Simulation summary

compound & case & functional & remark & partial charge on S from Bader analysis [e] \\
\hline
the transition state for diffusion of S into the Ru(0001) surface & 1.7 S atoms/nm², between its most stable site on the surface and that 2.15 to 4.3 Å deep & rev-vdW-DF2 & the saddle leads to a state with a displaced host atom & -0.41 \\